Compound & Space group & Method & E_form [eV atom⁻¹] \\
\hline
BaHgF4 & P4/mmm & DFT-r2SCAN & -2.86 \\